Q: What does r2SCAN+rVV10 shifted to the HSE06 gap give for MgCaCs2Sb2 (space group P-4m2, #115)?
A: The computed optical absorption onset relative to Eg is 0.27 eV, the direct absorption edge (α = 10 μm⁻¹) is 2.66 eV, the α_direct at λ = 589 nm is 1.0 per μm and the ideal solar cell efficiency for a 0.5 μm thick absorber with direct absorption only is 19.0 %.

Task: estimate the r2SCAN result for MnYBaSe4 (space group P-1, #2).
Answer: average spin moment per Mn atom including induced moments 4.62 μB

Task: estimate the r2SCAN+U result for CuMnTaO6 (space group P42nm).
Answer: magnitude of the Cu spin magnetic moment with spin-orbit coupling 1.00 μB and magnitude of the Mn spin magnetic moment with spin-orbit coupling 2.57 μB

Task: estimate the r2SCAN result for PrNi2 (space group Fd-3m).
Answer: electric field gradient Vzz at Pr 0.00 ×10²¹ V/m², electric field gradient Vzz at Ni -2.59 ×10²¹ V/m², Ni-site field-gradient asymmetry parameter 0.00, Ni quadrupolar coupling constant CQ (absolute value) 10.2 MHz and maximum nickel nuclear quadrupole resonance (NQR) frequency 5.08 MHz

Task: estimate the r2SCAN result for Eu3Rh8B6 (space group Fmmm).
Answer: R(450 nm) 45 %, R(550 nm) 47 %, R(633 nm) 51 % and R(650 nm) 51 %

Q: What does r2SCAN give for Al5Pt3Sr (space group Cmcm, #63)?
A: The worst-axis resistivity scaling figure of merit ρ0 × λ is 40.4 ×10⁻¹⁶ Ω m².

Q: What does r2SCAN give for Au3V2Sb4 (space group P63/mmc, #194)?
A: The total ms (with SOC) is 0.13 μB per formula unit.

Task: estimate the r2SCAN result for ZnPdSm (space group P-62m, #189).
Answer: partial DOS of Sm 5d states at EF per eV and Sm atom 1.06, partial DOS of Pd 4d states at EF per eV and Pd atom 0.16 and partial DOS of Zn 3d states at EF per eV and Zn atom 0.007